Relaxed structures from a DFT study of SiH3N(CH3)2 adsorbed on Si-terminated NbSi2(10-12) precovered with 3.9 N(CH3)2 per nm²

They can include metastable forms and reference structures, such as a clean host or a free molecule. Learned potentials proposed many of the starting structures, and made any amorphous part.

A slab (C14H45N7Nb27Si61), relaxed in rev-vdW-DF2 with the first 45 atoms held:
154
Lattice="14.3393 0 0 -4.658 10.7008 0 0 0 27.5" pbc="T T F"
Si 10.837 1.617 6
Si 6.56 2.243 6.037
Si -0.275 5.184 6
Si 9.787 5.81 6.037
Si 2.952 8.751 6
Si -1.325 9.377 6.037
Si 13.782 0.504 6.487
Si 2.67 4.071 6.487
Si 5.897 7.638 6.487
Nb 8.364 0.541 6.881
Si 4.105 1.081 6.863
Nb 11.592 4.108 6.881
Si 7.332 4.648 6.863
Nb 0.479 7.674 6.881
Si 10.559 8.215 6.863
Nb 0.284 2.986 7.313
Nb 3.511 6.553 7.313
Nb 6.738 10.12 7.313
Nb 1.702 0.082 7.744
Nb 4.929 3.648 7.744
Nb 8.156 7.215 7.744
Si 9.119 3.031 7.763
Si -1.993 6.598 7.763
Si 1.234 10.165 7.763
Si 12.238 1.901 8.138
Si 1.126 5.468 8.138
Si 4.353 9.035 8.138
Si 6.803 2.023 8.588
Si 2.526 2.649 8.626
Si 10.03 5.59 8.588
Si 5.753 6.216 8.626
Si -1.082 9.157 8.588
Si 8.981 9.783 8.626
Si 9.748 0.911 9.076
Si -1.364 4.478 9.076
Si 1.863 8.045 9.076
Nb 4.331 0.947 9.47
Si 0.071 1.487 9.451
Nb 7.558 4.514 9.47
Si 3.298 5.054 9.451
Nb 10.785 8.081 9.47
Si 6.525 8.621 9.451
Nb 10.589 3.393 9.901
Nb -0.523 6.96 9.901
Nb 2.704 10.526 9.901
Nb 12.014 0.504 10.306
Si 5.103 3.42 10.337
Nb 0.889 4.071 10.309
Si 8.287 6.99 10.299
Nb 4.117 7.636 10.299
Si -2.805 10.58 10.309
Si 8.219 2.286 10.707
Si 11.451 5.858 10.697
Si 0.335 9.434 10.737
Si 2.705 2.425 11.163
Si 12.838 3.061 11.179
Si 5.925 5.968 11.21
Si 1.708 6.631 11.186
Si 4.978 10.193 11.199
Si 9.144 9.598 11.311
Si 5.7 1.317 11.728
Si 8.939 4.898 11.702
Si -2.135 8.45 11.743
Nb 0.327 1.396 11.986
Nb 3.508 4.932 12.015
Nb 6.757 8.504 12.033
Si 10.46 1.874 12.168
Si -0.718 5.457 12.167
Si 2.54 9.008 12.237
Nb 9.771 7.33 12.34
Nb 3.349 0.217 12.365
Nb 6.523 3.745 12.532
Nb 11.209 4.396 12.832
Si 12.293 0.368 12.932
Nb 7.992 0.846 12.853
Si 1.08 3.928 12.927
Si 4.292 7.364 12.865
Nb 0.11 7.944 12.921
Si 4.012 2.641 13.133
Si 7.352 6.239 13.131
Si -3.682 9.831 13.238
Si 8.902 3.234 13.478
Si -2.308 6.775 13.548
Si 0.925 10.429 13.7
Si -1.145 2.756 13.835
Si 1.951 6.262 13.809
Si 4.968 9.524 13.8
H 8.992 0.285 14.337
H 6.02 3.251 14.476
Si 6.922 1.974 14.825
N 9.873 3.986 14.824
H 8.964 5.903 14.946
N -1.144 7.304 14.872
H 9.053 8.212 14.984
N -3.895 9.779 14.97
H -0.756 5.234 15.051
H 10.713 2.102 15.248
H 5.736 7.124 15.195
H -1.457 9.351 15.237
H 2.349 0.42 15.265
H 3.191 4.074 15.33
N 2.388 6.005 15.499
N 5.249 9.16 15.509
N 5.703 0.781 15.614
N -0.772 2.365 15.556
C 9.381 5.131 15.603
H 12.367 0.642 15.668
H 3.921 1.914 15.671
C -0.876 6.111 15.695
C 9.577 8.874 15.692
C 1.43 0.094 15.772
C 10.43 3.02 15.774
H 0.692 3.867 15.803
C -1.317 8.428 15.794
H 0.819 0.993 15.884
C 3.235 4.943 16.002
H 1.652 7.902 15.959
C 5.847 7.912 15.953
H 2.616 10.099 15.973
H 7.508 2.543 16.1
H 4.3 5.25 16.077
H 11.325 3.458 16.24
H 10.225 5.576 16.159
H 6.927 8.026 16.173
H 9.473 0.386 16.262
C 12.873 1.358 16.334
H 8.602 4.813 16.322
H 0.035 6.248 16.289
H 8.801 9.41 16.266
C 4.588 1.38 16.364
C 0.042 3.218 16.404
H -1.726 5.928 16.382
C 2.294 7.132 16.407
H 10.138 8.239 16.409
H -0.405 8.518 16.407
H -2.166 8.255 16.48
C 1.821 10.617 16.529
H 9.694 2.775 16.563
H 3.28 7.593 16.602
C 5.209 10.12 16.597
H -2.956 10.392 16.765
H 4.016 0.603 16.893
H 5.356 7.563 16.88
H 13.584 0.798 16.968
H 12.122 1.785 17.026
H 2.9 4.626 17.01
H 1.154 9.867 16.98
H 6.216 10.286 17.025
H 4.981 2.098 17.109
H 0.69 2.603 17.06
H -0.569 3.857 17.076
H 6.935 0.512 17.34
H 1.866 6.827 17.385
H 4.568 9.748 17.422

A slab (C14H45N7Nb27Si61), relaxed in rev-vdW-DF2 with the first 45 atoms held:
154
Lattice="14.3393 0 0 -4.658 10.7008 0 0 0 27.5" pbc="T T F"
Si 10.837 1.617 6
Si 6.56 2.243 6.037
Si -0.275 5.184 6
Si 9.787 5.81 6.037
Si 2.952 8.751 6
Si -1.325 9.377 6.037
Si 13.782 0.504 6.487
Si 2.67 4.071 6.487
Si 5.897 7.638 6.487
Nb 8.364 0.541 6.881
Si 4.105 1.081 6.863
Nb 11.592 4.108 6.881
Si 7.332 4.648 6.863
Nb 0.479 7.674 6.881
Si 10.559 8.215 6.863
Nb 0.284 2.986 7.313
Nb 3.511 6.553 7.313
Nb 6.738 10.12 7.313
Nb 1.702 0.082 7.744
Nb 4.929 3.648 7.744
Nb 8.156 7.215 7.744
Si 9.119 3.031 7.763
Si -1.993 6.598 7.763
Si 1.234 10.165 7.763
Si 12.238 1.901 8.138
Si 1.126 5.468 8.138
Si 4.353 9.035 8.138
Si 6.803 2.023 8.588
Si 2.526 2.649 8.626
Si 10.03 5.59 8.588
Si 5.753 6.216 8.626
Si -1.082 9.157 8.588
Si 8.981 9.783 8.626
Si 9.748 0.911 9.076
Si -1.364 4.478 9.076
Si 1.863 8.045 9.076
Nb 4.331 0.947 9.47
Si 0.071 1.487 9.451
Nb 7.558 4.514 9.47
Si 3.298 5.054 9.451
Nb 10.785 8.081 9.47
Si 6.525 8.621 9.451
Nb 10.589 3.393 9.901
Nb -0.523 6.96 9.901
Nb 2.704 10.526 9.901
Nb 12.014 0.501 10.304
Si 5.1 3.419 10.333
Nb 0.89 4.072 10.29
Si 8.291 6.991 10.303
Nb 4.119 7.64 10.292
Si -2.81 10.582 10.317
Si 8.219 2.287 10.702
Si 11.45 5.85 10.709
Si 0.331 9.432 10.742
Si 2.698 2.421 11.152
Si 12.834 3.057 11.194
Si 5.927 5.965 11.198
Si 1.708 6.638 11.183
Si 4.985 10.205 11.194
Si 9.142 9.596 11.325
Si 5.688 1.312 11.73
Si 8.948 4.893 11.705
Si -2.148 8.452 11.771
Nb 0.323 1.403 11.99
Nb 3.508 4.941 12.016
Nb 6.751 8.498 12.025
Si 10.477 1.862 12.172
Si -0.72 5.467 12.161
Si 2.543 9.011 12.235
Nb 9.777 7.319 12.348
Nb 3.337 0.218 12.38
Nb 6.522 3.743 12.516
Nb 7.98 0.849 12.843
Si 4.328 7.392 12.843
Si 1.125 4.016 12.869
Nb 11.227 4.384 12.868
Nb 0.122 7.95 12.933
Si 12.322 0.385 12.959
Si 3.997 2.649 13.123
Si 7.339 6.23 13.127
Si -3.7 9.859 13.258
Si 8.896 3.213 13.456
Si -2.287 6.754 13.57
Si 0.917 10.419 13.711
Si 2.108 6.428 13.848
Si 4.975 9.568 13.78
Si -0.91 3.034 13.92
H 8.984 0.325 14.328
H 5.989 3.246 14.457
Si 6.887 1.968 14.807
N 9.846 3.945 14.821
H 8.996 8.04 14.811
H 8.911 5.846 14.949
N -1.132 7.321 14.889
N -4.021 9.676 14.968
H 1.763 3.178 15.118
H -0.519 5.297 15.118
H 10.78 2.098 15.244
H 3.756 4.428 15.174
H 5.672 7.165 15.203
H -1.609 9.349 15.227
H 1.705 0.714 15.428
N 2.619 6.162 15.515
N 5.242 9.211 15.494
N 5.68 0.732 15.575
H 3.851 1.79 15.595
N -0.265 2.789 15.58
C 9.342 5.082 15.605
C 9.394 8.743 15.561
C -0.801 6.154 15.736
C 10.351 2.956 15.777
C -1.402 8.442 15.796
C -3.604 10.679 15.919
C 1.068 3.206 15.972
C 3.576 5.169 15.964
C 5.812 7.957 15.951
H 8.523 9.283 15.986
H 2.649 10.118 15.972
H 7.441 2.53 16.097
H 1.593 7.872 16.126
H 9.492 0.445 16.221
H 10.182 5.537 16.159
H 4.553 5.617 16.227
H 6.895 8.039 16.159
H 0.179 0.498 16.33
C 4.51 1.261 16.298
H 8.568 4.753 16.325
H 11.122 3.438 16.385
H 1.082 4.234 16.38
H -1.676 5.871 16.355
H 0.028 6.405 16.407
H 9.859 8.158 16.383
H -0.509 8.608 16.422
H 12.448 1.833 16.542
H 9.545 2.612 16.451
C 2.321 7.154 16.527
H -2.25 8.213 16.468
C 5.366 10.234 16.515
C 1.822 10.605 16.509
H 6.428 10.501 16.707
H 3.946 0.442 16.769
C -1.05 2.497 16.767
H 1.47 2.531 16.752
H 3.22 7.724 16.826
H -3.054 10.224 16.768
H 3.203 4.643 16.866
H 5.323 7.64 16.89
H 1.18 9.832 16.952
H 4.843 1.963 17.085
H 6.892 0.527 17.323
H -1.433 3.412 17.267
H 1.902 6.688 17.445
H -0.419 1.984 17.515
H 4.939 9.877 17.472

A slab (C14H45N7Nb27Si61), relaxed in rev-vdW-DF2 with the first 45 atoms held:
154
Lattice="14.3393 0 0 -4.658 10.7008 0 0 0 27.5" pbc="T T F"
Si 10.837 1.617 6
Si 6.56 2.243 6.037
Si -0.275 5.184 6
Si 9.787 5.81 6.037
Si 2.952 8.751 6
Si -1.325 9.377 6.037
Si 13.782 0.504 6.487
Si 2.67 4.071 6.487
Si 5.897 7.638 6.487
Nb 8.364 0.541 6.881
Si 4.105 1.081 6.863
Nb 11.592 4.108 6.881
Si 7.332 4.648 6.863
Nb 0.479 7.674 6.881
Si 10.559 8.215 6.863
Nb 0.284 2.986 7.313
Nb 3.511 6.553 7.313
Nb 6.738 10.12 7.313
Nb 1.702 0.082 7.744
Nb 4.929 3.648 7.744
Nb 8.156 7.215 7.744
Si 9.119 3.031 7.763
Si -1.993 6.598 7.763
Si 1.234 10.165 7.763
Si 12.238 1.901 8.138
Si 1.126 5.468 8.138
Si 4.353 9.035 8.138
Si 6.803 2.023 8.588
Si 2.526 2.649 8.626
Si 10.03 5.59 8.588
Si 5.753 6.216 8.626
Si -1.082 9.157 8.588
Si 8.981 9.783 8.626
Si 9.748 0.911 9.076
Si -1.364 4.478 9.076
Si 1.863 8.045 9.076
Nb 4.331 0.947 9.47
Si 0.071 1.487 9.451
Nb 7.558 4.514 9.47
Si 3.298 5.054 9.451
Nb 10.785 8.081 9.47
Si 6.525 8.621 9.451
Nb 10.589 3.393 9.901
Nb -0.523 6.96 9.901
Nb 2.704 10.526 9.901
Nb 12.004 0.506 10.302
Si 5.072 3.422 10.3
Nb 0.889 4.072 10.303
Si 8.318 7.015 10.308
Nb 4.118 7.631 10.298
Si -2.797 10.555 10.309
Si 8.228 2.287 10.709
Si 11.451 5.85 10.726
Si 0.332 9.418 10.729
Si 4.936 10.181 11.131
Si 2.703 2.442 11.227
Si 12.827 3.063 11.198
Si 1.727 6.628 11.203
Si 9.174 9.583 11.207
Si 5.927 6.042 11.298
Si 5.71 1.319 11.719
Si 8.98 4.895 11.742
Si -2.139 8.46 11.732
Nb 0.312 1.38 12.012
Nb 3.547 4.944 12.008
Nb 6.785 8.548 11.981
Si 10.408 1.885 12.189
Si -0.716 5.45 12.207
Si 2.53 9.021 12.2
Nb 6.554 3.78 12.345
Nb 3.331 0.226 12.39
Nb 9.807 7.366 12.371
Si 12.244 0.339 12.907
Nb 7.949 0.845 12.878
Si 1.093 3.857 12.897
Nb 11.219 4.359 12.908
Si 4.346 7.42 12.933
Nb 0.109 7.936 12.897
Si 4.153 2.671 13.143
Si -3.751 9.786 13.139
Si 7.404 6.321 13.254
Si 5.132 9.866 13.512
Si 8.797 3.237 13.559
Si -2.298 6.791 13.584
Si 0.935 10.317 13.591
Si 13.038 2.612 13.841
Si 1.833 6.054 13.833
N 6.698 0.392 14.855
N 9.92 3.806 14.896
N -1.237 7.566 14.873
N 7.001 6.349 14.959
H -2.018 9.549 14.965
H 5.682 2.244 15.074
H 6.274 4.38 15.064
H 10.465 1.753 15.151
H 9.413 5.846 15.222
H 7.753 8.296 15.246
H 2.951 9.207 15.198
H 13.977 0.196 15.283
H 2.277 3.501 15.266
H -0.462 5.653 15.354
N -0.908 2.219 15.516
N 2.285 5.602 15.485
C 6.207 5.334 15.613
H 5.138 5.62 15.647
C -1.689 8.744 15.633
C 6.195 1.495 15.69
C 10.201 2.631 15.754
C 9.665 4.949 15.791
C 7.119 7.554 15.755
C 2.645 10.096 15.762
C -0.806 6.561 15.859
H 6.126 8.024 15.93
C -0.191 1.041 15.964
H 0.906 1.208 16.024
C 2.623 4.276 15.966
H 3.713 4.135 16.11
H 2.119 7.583 16.137
H 7.04 1.984 16.205
H -1.581 4.081 16.2
H -0.844 9.128 16.233
H 3.536 10.526 16.25
H -2.522 8.481 16.313
H 5.482 1.118 16.449
H 9.308 2.385 16.363
H 11.029 2.855 16.437
H 10.578 5.146 16.379
C -0.939 3.256 16.53
H 8.843 4.721 16.498
H -1.642 6.308 16.54
C 2.548 6.63 16.47
H 0.018 6.966 16.465
H 1.915 9.801 16.542
H 3.634 6.788 16.64
H 6.308 10.543 16.554
H 0.067 3.669 16.74
H 6.555 5.162 16.651
H 7.563 7.323 16.744
H 2.137 4.094 16.944
H 13.798 0.748 16.973
H 2.098 6.367 17.448
H 13.003 2.858 17.483
Si 6.374 10.528 18.055
H 3.406 8.82 18.345
H 7.306 9.427 18.443
H 11.551 1.154 18.503
H 7.742 0.704 18.582
H 5.017 8.177 18.758
N 4.875 10.276 18.872
C 4.283 8.958 19.006
C 8.64 0.661 19.231
H 9.158 1.628 19.156
H 3.944 8.787 20.046
H 8.287 0.545 20.273

A slab (C14H45N7Nb27Si61), relaxed in rev-vdW-DF2 with the first 45 atoms held:
154
Lattice="14.3393 0 0 -4.658 10.7008 0 0 0 27.5" pbc="T T F"
Si 10.837 1.617 6
Si 6.56 2.243 6.037
Si -0.275 5.184 6
Si 9.787 5.81 6.037
Si 2.952 8.751 6
Si -1.325 9.377 6.037
Si 13.782 0.504 6.487
Si 2.67 4.071 6.487
Si 5.897 7.638 6.487
Nb 8.364 0.541 6.881
Si 4.105 1.081 6.863
Nb 11.592 4.108 6.881
Si 7.332 4.648 6.863
Nb 0.479 7.674 6.881
Si 10.559 8.215 6.863
Nb 0.284 2.986 7.313
Nb 3.511 6.553 7.313
Nb 6.738 10.12 7.313
Nb 1.702 0.082 7.744
Nb 4.929 3.648 7.744
Nb 8.156 7.215 7.744
Si 9.119 3.031 7.763
Si -1.993 6.598 7.763
Si 1.234 10.165 7.763
Si 12.238 1.901 8.138
Si 1.126 5.468 8.138
Si 4.353 9.035 8.138
Si 6.803 2.023 8.588
Si 2.526 2.649 8.626
Si 10.03 5.59 8.588
Si 5.753 6.216 8.626
Si -1.082 9.157 8.588
Si 8.981 9.783 8.626
Si 9.748 0.911 9.076
Si -1.364 4.478 9.076
Si 1.863 8.045 9.076
Nb 4.331 0.947 9.47
Si 0.071 1.487 9.451
Nb 7.558 4.514 9.47
Si 3.298 5.054 9.451
Nb 10.785 8.081 9.47
Si 6.525 8.621 9.451
Nb 10.589 3.393 9.901
Nb -0.523 6.96 9.901
Nb 2.704 10.526 9.901
Nb 12.005 0.506 10.305
Si 5.073 3.422 10.299
Nb 0.889 4.072 10.302
Si 8.318 7.015 10.306
Nb 4.118 7.632 10.298
Si -2.796 10.555 10.308
Si 8.228 2.286 10.71
Si 11.452 5.849 10.725
Si 0.333 9.418 10.728
Si 4.937 10.184 11.135
Si 2.702 2.441 11.224
Si 12.826 3.063 11.197
Si 1.727 6.629 11.202
Si 9.173 9.583 11.207
Si 5.926 6.042 11.297
Si 5.71 1.319 11.719
Si 8.981 4.893 11.742
Si -2.139 8.459 11.73
Nb 0.313 1.382 12.013
Nb 3.546 4.944 12.009
Nb 6.785 8.549 11.98
Si 10.411 1.883 12.19
Si -0.715 5.451 12.208
Si 2.53 9.022 12.201
Nb 6.554 3.779 12.343
Nb 3.33 0.226 12.389
Nb 9.807 7.365 12.368
Si 12.255 0.352 12.918
Nb 7.947 0.845 12.881
Si 1.099 3.87 12.895
Nb 11.221 4.36 12.91
Si 4.343 7.42 12.932
Nb 0.109 7.937 12.897
Si 4.15 2.67 13.14
Si -3.752 9.782 13.137
Si 7.409 6.318 13.243
Si 5.127 9.857 13.515
Si 8.799 3.232 13.557
Si -2.3 6.794 13.583
Si 0.932 10.318 13.592
Si 13.093 2.671 13.846
Si 1.846 6.074 13.839
N 6.687 0.398 14.859
N 9.923 3.798 14.896
N 7.001 6.344 14.943
N -1.24 7.57 14.872
H 6.222 4.393 15.037
H -2.018 9.554 14.965
H 10.478 1.748 15.142
H 5.674 2.254 15.064
H 2.341 3.527 15.249
H 9.408 5.834 15.224
H 7.808 8.264 15.249
H 2.952 9.221 15.219
H -0.085 0.332 15.296
H -0.471 5.654 15.348
N -0.822 2.295 15.521
N 2.295 5.623 15.491
C 6.176 5.348 15.588
H 5.116 5.661 15.615
C -1.691 8.748 15.633
C 6.178 1.505 15.686
C 7.141 7.542 15.746
H 1.14 1.5 15.846
C 10.207 2.62 15.751
C 9.655 4.936 15.794
C 2.626 10.108 15.776
C 0.068 1.221 15.925
C -0.811 6.562 15.856
H 6.162 8.041 15.911
C 2.633 4.299 15.975
H 7.019 1.991 16.21
H -1.658 4.081 16.233
H 3.716 4.181 16.176
H 2.106 7.601 16.151
H -0.847 9.128 16.237
H -2.527 8.484 16.311
H 3.503 10.55 16.277
H 5.455 1.131 16.438
H 9.314 2.369 16.356
H 11.029 2.846 16.438
H 10.56 5.134 16.393
H 8.825 4.705 16.49
H -1.649 6.31 16.536
C 2.535 6.649 16.486
H 0.014 6.963 16.462
H 1.892 9.808 16.549
C -0.952 3.306 16.554
H 6.513 5.166 16.629
H 7.244 10.569 16.572
H 3.616 6.811 16.676
H 7.556 7.292 16.74
H 0.012 3.8 16.783
H 2.101 4.094 16.925
H -0.136 0.943 16.975
H 5.582 10.681 17.197
H 13.017 2.857 17.497
H 2.071 6.378 17.455
C 6.64 10.642 17.495
H 8.907 9.244 17.848
H 11.552 0.906 17.982
H 4.39 8.761 18.362
N 6.879 9.505 18.365
C 8.269 9.341 18.747
Si 5.601 8.75 19.237
H 8.652 10.201 19.334
H 8.399 8.433 19.352
H 6.022 7.353 19.558
H 5.222 9.409 20.535

A slab (C14H45N7Nb27Si61), relaxed in rev-vdW-DF2 with the first 45 atoms held:
154
Lattice="14.3393 0 0 -4.658 10.7008 0 0 0 27.5" pbc="T T F"
Si 10.837 1.617 6
Si 6.56 2.243 6.037
Si -0.275 5.184 6
Si 9.787 5.81 6.037
Si 2.952 8.751 6
Si -1.325 9.377 6.037
Si 13.782 0.504 6.487
Si 2.67 4.071 6.487
Si 5.897 7.638 6.487
Nb 8.364 0.541 6.881
Si 4.105 1.081 6.863
Nb 11.592 4.108 6.881
Si 7.332 4.648 6.863
Nb 0.479 7.674 6.881
Si 10.559 8.215 6.863
Nb 0.284 2.986 7.313
Nb 3.511 6.553 7.313
Nb 6.738 10.12 7.313
Nb 1.702 0.082 7.744
Nb 4.929 3.648 7.744
Nb 8.156 7.215 7.744
Si 9.119 3.031 7.763
Si -1.993 6.598 7.763
Si 1.234 10.165 7.763
Si 12.238 1.901 8.138
Si 1.126 5.468 8.138
Si 4.353 9.035 8.138
Si 6.803 2.023 8.588
Si 2.526 2.649 8.626
Si 10.03 5.59 8.588
Si 5.753 6.216 8.626
Si -1.082 9.157 8.588
Si 8.981 9.783 8.626
Si 9.748 0.911 9.076
Si -1.364 4.478 9.076
Si 1.863 8.045 9.076
Nb 4.331 0.947 9.47
Si 0.071 1.487 9.451
Nb 7.558 4.514 9.47
Si 3.298 5.054 9.451
Nb 10.785 8.081 9.47
Si 6.525 8.621 9.451
Nb 10.589 3.393 9.901
Nb -0.523 6.96 9.901
Nb 2.704 10.526 9.901
Nb 12.007 0.491 10.282
Si 5.108 3.42 10.336
Nb 0.892 4.08 10.281
Si 8.294 6.984 10.313
Nb 4.123 7.638 10.298
Si -2.821 10.58 10.328
Si 8.219 2.283 10.706
Si 11.453 5.85 10.713
Si 0.322 9.44 10.736
Si 2.68 2.415 11.155
Si 12.834 3.057 11.186
Si 5.941 5.965 11.216
Si 1.716 6.644 11.172
Si 4.98 10.197 11.196
Si 9.149 9.569 11.263
Si 5.684 1.303 11.72
Si 8.953 4.882 11.726
Si -2.175 8.481 11.77
Nb 0.297 1.393 12.002
Nb 3.513 4.945 12.014
Nb 6.747 8.497 12.034
Si 10.484 1.851 12.153
Si -0.686 5.46 12.17
Si 2.548 9 12.232
Nb 3.321 0.228 12.393
Nb 9.788 7.305 12.365
Nb 6.534 3.734 12.532
Nb 7.971 0.834 12.845
Si 1.181 3.992 12.846
Si 12.31 0.329 12.887
Nb 11.253 4.372 12.887
Si 4.322 7.383 12.864
Nb 0.106 7.977 12.903
Si 4.03 2.652 13.094
Si 7.365 6.229 13.15
Si -3.93 9.905 13.347
Si 8.923 3.17 13.46
Si -2.256 6.762 13.521
Si 0.91 10.429 13.697
Si 2.027 6.401 13.811
Si 4.994 9.562 13.811
Si -0.869 3.169 13.912
H 8.979 0.311 14.332
H 6.017 3.267 14.476
Si 6.873 1.954 14.809
N -1.205 7.497 14.846
H 1.62 2.114 14.916
N 9.933 3.764 14.851
H 10.188 7.468 14.896
H -1.903 9.505 15
N 9.789 9.54 14.973
H 10.771 1.823 15.088
H 8.931 5.608 15.121
H 3.525 4.292 15.225
H 6.071 7.299 15.228
H -0.471 5.55 15.285
H 13.8 0.799 15.442
H 8.518 7.888 15.364
H 3.838 1.9 15.525
N 2.492 6.102 15.487
C 9.574 8.197 15.459
N 5.245 9.223 15.534
N 5.615 0.763 15.57
N -0.191 3.005 15.552
C -1.556 8.686 15.638
C 10.395 2.653 15.703
C 9.445 4.846 15.719
C 1.148 2.506 15.828
H 4.548 5.611 15.812
C -0.849 6.436 15.806
H 7.954 10.227 15.77
C 9.036 10.471 15.793
C 3.533 5.172 15.882
H 1.592 7.904 16.042
C 5.897 8.027 16.033
H 2.517 10.099 16.013
H 7.445 2.485 16.105
C 4.442 1.337 16.249
H 1.775 3.313 16.245
H 10.297 5.316 16.241
H -0.653 9.023 16.171
H 9.167 0.347 16.286
H 9.566 2.302 16.338
H 11.199 2.994 16.36
H -1.738 6.162 16.404
C 2.333 7.194 16.431
H -2.331 8.452 16.39
H 8.735 4.454 16.471
H -0.077 6.795 16.498
H 9.859 8.104 16.529
H 6.87 8.268 16.5
C 1.7 10.62 16.529
H 1.122 1.684 16.571
H -1.708 4.023 16.603
H 3.274 7.756 16.578
C 5.076 10.174 16.617
H 3.815 0.543 16.687
C -0.812 3.426 16.792
H 5.28 7.542 16.813
H 3.375 4.839 16.927
H 9.37 10.408 16.85
H 1.023 9.871 16.967
H 6.053 10.522 17.012
H 4.772 2.016 17.057
H 6.776 0.533 17.348
H -1.08 2.562 17.436
H -0.108 4.058 17.371
H 2 6.824 17.421
H 4.533 9.705 17.461

A slab (C14H45N7Nb27Si61), relaxed in rev-vdW-DF2 with the first 45 atoms held:
154
Lattice="14.3393 0 0 -4.658 10.7008 0 0 0 30" pbc="T T F"
Si 10.837 1.617 6
Si 6.56 2.243 6.037
Si -0.275 5.184 6
Si 9.787 5.81 6.037
Si 2.952 8.751 6
Si -1.325 9.377 6.037
Si 13.782 0.504 6.487
Si 2.67 4.071 6.487
Si 5.897 7.638 6.487
Nb 8.364 0.541 6.881
Si 4.105 1.081 6.863
Nb 11.592 4.108 6.881
Si 7.332 4.648 6.863
Nb 0.479 7.674 6.881
Si 10.559 8.215 6.863
Nb 0.284 2.986 7.313
Nb 3.511 6.553 7.313
Nb 6.738 10.12 7.313
Nb 1.702 0.082 7.744
Nb 4.929 3.648 7.744
Nb 8.156 7.215 7.744
Si 9.119 3.031 7.763
Si -1.993 6.598 7.763
Si 1.234 10.165 7.763
Si 12.238 1.901 8.138
Si 1.126 5.468 8.138
Si 4.353 9.035 8.138
Si 6.803 2.023 8.588
Si 2.526 2.649 8.626
Si 10.03 5.59 8.588
Si 5.753 6.216 8.626
Si -1.082 9.157 8.588
Si 8.981 9.783 8.626
Si 9.748 0.911 9.076
Si -1.364 4.478 9.076
Si 1.863 8.045 9.076
Nb 4.331 0.947 9.47
Si 0.071 1.487 9.451
Nb 7.558 4.514 9.47
Si 3.298 5.054 9.451
Nb 10.785 8.081 9.47
Si 6.525 8.621 9.451
Nb 10.589 3.393 9.901
Nb -0.523 6.96 9.901
Nb 2.704 10.526 9.901
Nb 12.004 0.505 10.301
Si 5.074 3.422 10.3
Nb 0.89 4.072 10.304
Si 8.318 7.014 10.308
Nb 4.117 7.631 10.298
Si -2.798 10.556 10.309
Si 8.228 2.288 10.711
Si 11.452 5.849 10.728
Si 0.332 9.418 10.729
Si 4.935 10.181 11.132
Si 2.703 2.443 11.228
Si 12.828 3.063 11.2
Si 1.726 6.627 11.204
Si 9.176 9.584 11.208
Si 5.928 6.044 11.301
Si 5.711 1.319 11.72
Si 8.979 4.894 11.747
Si -2.14 8.462 11.733
Nb 0.314 1.38 12.012
Nb 3.548 4.946 12.009
Nb 6.785 8.549 11.979
Si 10.406 1.886 12.19
Si -0.715 5.45 12.21
Si 2.528 9.023 12.199
Nb 6.554 3.782 12.349
Nb 3.332 0.227 12.391
Nb 9.806 7.366 12.369
Si 12.242 0.333 12.901
Nb 7.95 0.844 12.879
Si 1.094 3.855 12.9
Nb 11.219 4.356 12.911
Si 4.341 7.418 12.932
Nb 0.109 7.935 12.898
Si 4.153 2.672 13.142
Si -3.752 9.785 13.144
Si 7.404 6.324 13.263
Si 5.114 9.845 13.511
Si 8.795 3.235 13.568
Si -2.3 6.793 13.581
Si 0.935 10.317 13.596
Si 13.019 2.587 13.843
Si 1.829 6.059 13.834
N 6.696 0.398 14.859
N 9.922 3.796 14.907
N -1.24 7.559 14.876
N 7.018 6.407 14.971
H -1.994 9.553 14.966
H 5.707 2.269 15.056
H 6.16 4.493 15.102
H 13.876 0.133 15.247
H 10.466 1.744 15.18
H 9.416 5.838 15.221
H 7.903 8.302 15.216
H 2.946 9.215 15.223
H 2.312 3.523 15.274
H -0.472 5.642 15.361
N -0.94 2.172 15.514
N 2.266 5.622 15.493
C -1.684 8.74 15.635
C 6.191 1.51 15.682
C 6.197 5.441 15.665
C 7.229 7.613 15.749
C 10.199 2.626 15.776
C 9.663 4.943 15.797
H 5.156 5.801 15.773
C 2.636 10.108 15.778
C -0.837 6.544 15.865
H 6.274 8.15 15.942
C -0.329 0.942 15.979
C 2.63 4.305 15.979
H 3.72 4.192 16.14
H 2.033 7.598 16.138
H 0.762 1.056 16.158
H 7.032 1.984 16.218
H -1.523 4.06 16.213
H -0.841 9.108 16.249
H -2.53 8.487 16.303
H 3.523 10.545 16.268
H 5.455 1.145 16.425
H 9.305 2.388 16.384
H 10.574 5.141 16.389
H 11.022 2.859 16.461
C -0.942 3.191 16.546
H 8.837 4.719 16.501
H -1.694 6.279 16.515
C 2.477 6.657 16.484
H -0.038 6.945 16.505
H 1.904 9.82 16.557
H 6.597 5.233 16.68
H 3.553 6.841 16.685
H 7.677 7.362 16.731
H 0.082 3.534 16.794
H 13.54 0.627 16.932
H 2.133 4.112 16.949
H 2.006 6.381 17.449
H 12.946 2.804 17.481
H 10.046 7.019 18.085
H 10.346 8.769 18.295
C 9.95 7.858 18.791
H 8.872 8.025 18.973
H 11.717 5.339 19.194
H -1.055 7.149 19.519
N 10.634 7.554 20.039
Si -2.319 6.523 20.053
H -3.406 9.571 20.705
C 10.501 8.603 21.038
H 9.435 8.778 21.274
H -2.061 6.12 21.466
H -3.334 8.306 21.968
